Simulation summary

Formula & Space group & Case & Functional & Remark & Result & experiment \\
\hline
InAlTeSe2 & Cm & - & r²SCAN+D3(BJ) & without LO-TO splitting & highest phonon wavenumber at q = 0 (without LO–TO splitting) 392 cm⁻¹ & - \\
W$_5$Mn & Cmmm, #65 & antiferromagnetic order between adjacent (001) planes & DFT (PBEsol) & - & net magnetic moment μ 0.00 μ_B/atom & - \\
Co$_2$RuGeSi$_2$ & Amm2, #38 & - & DFT (PBEsol) & - & net magnetic moment μ 0.22 μ_B/atom & - \\
Ni$_5$Pr & P6/mmm, #191 & biaxial ε$_∥$ = +1.6%, (0001) plane & DFT (PBEsol) & - & computed E$_{gap}$ 0.00 eV & unstrained Ni5Pr (hexagonal, P6/mmm): band gap = 0 eV (a metal, no gap) \\
IrCs$_4$S$_4$ & C2/m, #12 & uniaxially strained by +1.5% along [100] & HLE17 & not the ground state & maximum spin magnetic moment on a single atom 1.439 μB & - \\
Sn$_2$Si$_2$CGe$_3$ & Cmm2, #35 & +4.5% [001]/[010] shear strain & revTPSS & - & computed E$_{gap}$ 0.00 eV & - \\
C$_6$H$_8$Cl$_2$N$_2$Ni & P2/c, #13 & - & DFT-LDA & doubtful & harmonic mean of the directional hole effective masses 2.452 m_e & - \\
C6H4BClF3AsO2 & C2/c & - & SevenNet-0+D3(BJ) (machine-learned potential) & - & cell volume per atom 12.8 Å^3/atom & - \\
InCuCa$_2$O$_3$S & P4/nmm, #129 & with the lattice vectors of Sr$_2$CuInO$_3$S & HSE06 hybrid DFT & - & absorption edge at α = 10 μm⁻¹ 3.889 eV; optical reflectance for 589 nm light 14.18 %; 589 nm refractive index 2.202; imaginary refractive index (589 nm) 0.103; 193 nm refractive index 2.343; imaginary refractive index (193 nm) 0.778 & - \\
AlPt$_3$Fe$_2$ & Cmmm, #65 & NSP calculation & r2SCAN meta-GGA & - & DOS within ~0.4 eV of E$_F$ 1.371 states/eV per atom & - \\
Cu3Ge & Pm-3m & - & MACE-MPA-0 (machine-learned potential) & - & cell volume per atom 12.9 Å^3/atom & - \\
Ni$_3$Co$_3$W$_2$ & R32, #155 & biaxial ε$_∥$ = +1.5%, (0001) plane & r2SCAN meta-GGA & - & (0001) out-of-plane strain -1.442 % & - \\
Cu$_3$Se$_2$ & R32, #155 & under an applied pressure of 16 GPa & HSE06 hybrid DFT & - & DOS within ~0.2 eV of E$_F$ 0.422 states/eV per atom & - \\
ZnSc$_6$Se$_2$ & P-62m, #189 & - & PET-OMat-S (machine-learned potential) & - & bulk modulus K 73 GPa & - \\
chalcopyrite CuGaTe2 & I-42d & - & mBJ & - & computed min. direct gap 1.123 eV & band gap = 1.2 eV (chalcopyrite, 300 K) \\
Pt$_2$S$_2$SeTe & P2$_1$/m, #11 & - & DFT (PBEsol) & - & heat of formation -0.38 eV/atom & - \\
GeGaF$_5$ & C2/c, #15 & with the lattice vectors of SnGaF$_5$ & HSE06 hybrid DFT & - & computed min. direct gap 5.524 eV; median energy of optical transitions 10.27 eV & - \\
CdAg$_2$GeSe$_2$Te$_2$ & P1, #1 & - & PET-MAD-S 1.6 (machine-learned potential) & - & cell volume per atom 29.6 Å^3/atom & - \\
Bi3SbV4O16 & P2 & +0.8% biaxial strain in the (100) plane & HSE06 hybrid DFT & - & computed min. direct gap 3.043 eV & - \\
Pt$_3$Ge & P6$_3$/mmc, #194 & with the lattice vectors of Ni$_3$Ge & r2SCAN meta-GGA & - & DOS within ~0.2 eV of E$_F$ 0.420 states/eV per atom & - \\
TlNaBr$_2$Cl$_2$ & Cm, #8 & - & r2SCAN meta-GGA & doubtful & harmonic mean of the directional hole effective masses 1.602 m_e & - \\
BiNaCl$_6$ & R-3m, #166 & - & evGW@r²SCAN & - & computed E$_{gap}$ 3.77 eV & - \\
CrTa$_2$Ge$_3$C$_6$ & P3m1, #156 & with the lattice vectors of Ta$_2$TiGe$_3$C$_6$ & r2SCAN meta-GGA & - & bulk modulus K 166 GPa & - \\
In$_2$CdSc & P4/mmm, #123 & with the lattice vectors of ScZnIn$_2$ & r2SCAN meta-GGA & - & DOS within ~0.2 eV of E$_F$ 0.314 states/eV per atom; ⟨v$_F$⟩ 7.996 10⁵ m/s & - \\